Simulation summary

compound  symmetry  case  functional  remark  result
LiBeAs  P4/nmm  +0.75% biaxial strain in the (110) plane  GGA-PBE  -  strain-induced change in total energy 0.320 meV/atom; mean in-plane stress (negative in compression) 0.503 GPa
β-Ti3Au  Pm-3n  -2% biaxial strain in the (001) plane  EAM (force field)  -  strain-induced change in total energy 10.59 meV/atom; mean in-plane stress (negative in compression) -4.804 GPa
BaSrTa2O6  P4/mmm  [100] axis strained by +1.6%, remaining dimensions unchanged  GGA-PBEsol  -  strain-induced change in total energy 3.314 meV/atom; uniaxial stress (+ tensile, − compressive) 5.303 GPa
SnSi7  Amm2  +1% (001) biaxial strain  LAK  -  strain-induced change in total energy 2.301 meV/atom; mean in-plane stress (negative in compression) 1.651 GPa
GaAl3Sb4  R3m  +1.5% biaxial strain in the (0001) plane, other dimensions held  GGA-PBE  -  strain-induced change in total energy 4.852 meV/atom; mean in-plane stress (negative in compression) 1.686 GPa
Nb3MoS8  Pmm2  [001] axis strained by +2%, remaining dimensions unchanged  rev-vdW-DF2  -  strain-induced change in total energy 3.899 meV/atom; uniaxial stress (+ tensile, − compressive) 3.603 GPa
MgZnO2  P4/mmm  -1.5% uniaxial strain along [100]  GGA-PBEsol  -  strain-induced change in total energy 1.869 meV/atom; uniaxial stress (+ tensile, − compressive) -4.015 GPa
HgZnSeTe  R3m  [0001] axis strained by -3%, remaining dimensions unchanged  Stillinger-Weber (force field)  -  strain-induced change in total energy 7.566 meV/atom; uniaxial stress (+ tensile, − compressive) -2.880 GPa
BaAlSiH  P3m1  -0.5% (0001) biaxial strain  revPBE  -  strain-induced change in total energy 0.546 meV/atom; mean in-plane stress (negative in compression) -0.679 GPa
W2S3Se  P3m1  +0.5% (0001) biaxial strain  PET-OMAD-S+D3(BJ) (machine-learned potential)  -  strain-induced change in total energy 0.814 meV/atom; mean in-plane stress (negative in compression) 1.510 GPa
WMoS2Te2  -  sheet, +4% biaxial strain in its plane  PET-OMat-S (machine-learned potential)  -  strain-induced change in total energy 34.90 meV/atom; average in-plane stress (tensile positive) 3.793 N/m
Y3C2Br  P-3m1  +0.75% biaxial strain in the (0001) plane  DFT-LDA  -  strain-induced change in total energy 1.455 meV/atom; mean in-plane stress (negative in compression) 1.708 GPa
rutile (titanium dioxide)  -  uniaxially strained by +1% along [001]  GFN1-xTB (tight binding)  -  strain-induced change in total energy 0.715 meV/atom; uniaxial stress (+ tensile, − compressive) 2.431 GPa
VSnSe4  -  two-dimensional (2D) nanosheet, biaxially strained in plane by +1.6%  SevenNet-0 (machine-learned potential)  -  strain-induced change in total energy 2.896 meV/atom; average in-plane stress (tensile positive) 0.698 N/m
RbC8 (rubidium graphite)  P6/mmm  -1% (0001) biaxial strain  GGA-PBEsol  doubtful  strain-induced change in total energy 5.654 meV/atom
ZnHgSSe  Pmm2  +1.5% (001) biaxial strain  SCAN  -  strain-induced change in total energy 2.923 meV/atom; mean in-plane stress (negative in compression) 1.025 GPa